DFT results

ordered Na1.5Li0.5O (P-1) | LAK | crystal density 2.29 g/cm3 | E_compound − E_competing phases 45 meV per atom
Hf7TiO16 (P-1) | DFT-r2SCAN | total magnetic moment per atom 0.00 μB per atom
Ag2SrGeS4 (P3_221), (10-10) slab | r²SCAN+rVV10 | surface energy σ 0.53 J/m^2
tetragonal strontium carbide | a fit to the RPA's screening (on r²SCAN's bands) | screening wave vector 1.32 Å⁻¹
defect chalcopyrite cadmium thiogallate (I-4) | DFT-r2SCAN | total magnetic moment per atom 0.00 μB per atom
MgGd2O2Se2 (R-3m) | DFT-r2SCAN | crystal density 6.71 g/cm3 | atomisation energy per atom 5.73 eV per atom
ScCuS2 (P3m1) | DFT-r2SCAN | crystal density 3.96 g/cm3 | atomisation energy per atom 4.95 eV per atom
Pt2AcAs2 (Pnma), (100) slab | DFT-r2SCAN | WF 2.96 eV
Co3MnSe2S6 (R-3) | DFT-r2SCAN | largest atomic magnetic moment 4.23 μ_B | net magnetization 0.49 T | modulus of the electron spin polarization P(E_F) 100 % | energy by which FM order is favored over the best competing order 78 meV per magnetic atom
AuIn (Fm-3m), (210) surface | DFT-r2SCAN | WF 4.31 eV
AuCs5I4 (C2/m) | r²SCAN+rVV10 | calculated energy gap 3.74 eV
tetraarsenic trisulfide (P2_1/m) | an optimally tuned hybrid with spin-orbit coupling | calculated energy gap 3.40 eV
Zr3AsSe (Pnma) | DFT-r2SCAN | crystal density 7.09 g/cm3 | E_compound − E_competing phases 37 meV per atom | atomisation energy per atom 5.70 eV per atom | Fermi-level density of states 0.56 per eV per atom
CuZrSb2 (Pmmn) | DFT-r2SCAN | atomic volume 21.4 Å³ per atom
SiB2S (I-42d), (100) slab | DFT-r2SCAN | surface energy σ 1.25 J/m^2
Fe2O13N4 (Fdd2), (311) slab | r²SCAN+U+rVV10 (remark: may be polar) | surface energy σ 0.29 J/m^2